We ran PBEsol+DMFT on CaRuO4 (I41/amd, no. 141) (-3% biaxial strain in the (001) plane) and found that its highest long-lived on-site d-electron moment in the paramagnetic (PM) phase is 1.243 Bohr magnetons and its largest instantaneous d-shell magnetic moment is 1.935 Bohr magnetons.